harmonic transition-state theory on RPBE//rev-vdW-DF2 gives the elementary step HCO* + * → CO* + H* on Al3Ta(110) with Al termination a log10(k_f/s⁻¹) at 200 °C of 4.0, a log10(k_f/s⁻¹) at 300 °C of 5.7, a log10(k_f/s⁻¹) at 400 °C of 6.8 and a 300 °C reverse rate constant per site at unit coverages, log10(k/s⁻¹) of 4.7. HSE06 on r2SCAN geometries predicts that a Ga atom (neighbours O at 1.84, 1.93, 1.93 and 1.95 Å; nearest metal Ga at 3.03 Å; 1.9 Å from the defect) at an O vacancy (charge +1; the missing O was bonded to 1 In and 2 Ga; nearest metals In at 1.9 Å, Ga at 1.9 Å, Ga at 2.3 Å, Ga at 3.1 Å and Ga at 3.7 Å) in amorphous InGaO_x (In/Ga = 1/2) (remark: not checked against measurements; a learned potential made the glass; this method's Ga and In couplings were 30 to 70% too small in two measured radicals; the isotropic part lacks core polarization; this form is never the stable one in HSE06) has an isotropic component of the ⁶⁹Ga hyperfine coupling tensor of 849 MHz, a principal value of A(⁶⁹Ga) with the smallest magnitude of 814 MHz, a principal ⁶⁹Ga hyperfine coupling constant of intermediate magnitude of 816 MHz and a ⁶⁹Ga hyperfine principal value (largest in magnitude) of 919 MHz. PBEsol on rescaled r2SCAN geometries predicts that interstitial H in V2N [P-31m] (another low site, H next to 6 V and 2 N, 1.96 Å from the nearest ideal V site) (remark: not checked against measurements) has an energy above the r2SCAN ground-state configuration (H coordinated by 6 V and 2 N, ZPE not included) of 0.05 eV. rev-vdW-DF2 gives dissociation of adsorbed Si2H6 into adsorbed SiH3SiH2 and an adsorbed H atom on Si-terminated MnP-type RhSi(011) (axes b < a < c) (remark: not checked against measurements; an adsorbate has partly split) a reaction energy E_rxn, non-interacting separate adsorbates of -1.08 eV. LAK on r2SCAN geometries gives an O atom (neighbours Ga at 1.85 Å (which has 4 O), Ga at 1.85 Å (4 O), Ga at 2.05 Å (4 O); 2.84 Å from the defect) at an O vacancy (charge +1; the missing O was bonded to 3 Ga; nearest metals Ga at 1.8 Å, Ga at 1.9 Å, Ga at 2.6 Å, Ga at 3.1 Å and Ga at 3.5 Å) in amorphous form of Ga2O3 (remark: a learned potential made the glass; this form is never the stable one in HSE06) a spin-up minus spin-down s-electron count in the atomic PAW sphere of 0.010 electrons and a p contribution to the atom's net spin in its projector augmented-wave (PAW) sphere of 0.053 electrons. rev-vdW-DF2 predicts that CH2OH* -> CHOH* + H* on γ-TiAl(110) with Al termination (remark: this method missed its lab check) has an intrinsic activation energy of the surface step, from the adsorbed reactant of 0.89 eV. B2GP-PLYP-D3(BJ)//ωB97X-D3(BJ) gives gaseous CuCp(thf) (name: (cyclopentadienyl)(tetrahydrofuran)copper) (remark: not checked against measurements; the ion is at best metastable; a dipole-bound anion wouldn't show in this basis) an electron affinity (adiabatic, anion in loosely held pieces) of -0.12 eV. harmonic transition-state theory on RPBE//rev-vdW-DF2 gives the reaction Mo((CH3)3CN)2(N(CH3)2)2* → Mo((CH3)3CN)(N(CH3)2)2* + (CH3)3CN* on Mo(110) precovered with 4.6 O per nm² (A = 1.75 nm²) (remark: may be too fast, as any rise to the separated fragments isn't counted) a common logarithm of the reaction probability per surface collision from the gas phase at 300 °C, layer blocking not included of -17.8. r2SCAN+rVV10 gives a C atom (in C4H4S; bonded to H, C and S, and to Co of the surface) of reacted thiophene (rearranged) on adsorbate-free Co (0001) facet (1.19 nm⁻² coverage) (remark: other products may be lower) a length of the C–H bond of 1.09 Å, an interatomic distance between bonded C atoms of 1.43 Å, a length of the C–S bond of 1.77 Å, a length of the C-Co bond to the substrate of 1.98 Å and a vertical position with respect to the top non-H surface atom prior to adsorption of 2.1 Å. transition-state theory on optB88-vdW//r2SCAN+rVV10 gives the reaction Hf(NMe2)4 → HfC8H24N4(H)* (in which the surface's O-H bond parts, with what it took from the surface in brackets; Hf(NMe2)4 = tetrakis(dimethylamido)hafnium) at a full inhibitor layer of butylphosphonic acid (bound by BuPO3H2 + OH* → PC4H10O3* + H2O; 3.3 per nm²), less one molecule per cell, on amorphous HfO2 with 6.7 OH per nm² (1.19 nm² cell, gas at 10 Pa) (remark: not checked against measurements; from a constrained structure, not a true saddle; one patch of a glass that a learned potential made; the product can fall back, so it assumes a further step that takes 1 s; with estimated vibrations) a log10 of the site-normalised net rate (s⁻¹) at 150 °C, parallel reactions not considered of -0.1, a log10 of the site-normalised net rate (s⁻¹) at 250 °C, parallel reactions not considered of -3.8 and a log10 of the site-normalised net rate (s⁻¹) at 350 °C, parallel reactions not considered of -6.5. transition-state theory on rev-vdW-DF2//r2SCAN+rVV10 predicts that the reaction HfCpCl3 → Hf(C5H5)Cl2* + Cl* (HfCpCl3 = trichloro(cyclopentadienyl)hafnium) on hydroxylated monoclinic ZrO2(-111), with 4.5 bridging OH per nm² (1.33 nm² cell, gas at 10 Pa) (remark: this method missed its lab check on sticking probabilities; includes a rearrangement of the surface; the product can fall back, so it assumes a further step that takes 1 s) has a log10 of the site-normalised net rate (s⁻¹) at 150 °C, parallel reactions not considered of 1.6, a log10 of the site-normalised net rate (s⁻¹) at 250 °C, parallel reactions not considered of 1.2, a log10 of the site-normalised net rate (s⁻¹) at 350 °C, parallel reactions not considered of 0.9 and a log10 of the site-normalised net rate (s⁻¹) at 450 °C, parallel reactions not considered of 0.7. r2SCAN gives an O atom (bonded to 1 In and 2 Ga; 3.98 Å from the defect) at an O vacancy (charge +2; the missing O was bonded to 2 In and 2 Ga; nearest metals Ga at 2.0 Å, Ga at 2.3 Å, In at 2.5 Å, In at 2.5 Å and Ga at 3.0 Å) in InGaZnO4 quenched into the amorphous state at 3 K ps⁻¹ (remark: not checked against measurements; a learned potential made the glass; without the cell's charged background, about 0.2 eV higher per unit of positive charge; with the core hole its sign may differ) an initial-state O 1s binding energy relative to the average for oxygen in the defect-free film of -0.08 eV and an initial-state chemical shift of the O 1s XPS binding energy from the same atom's defect-free value of 0.13 eV.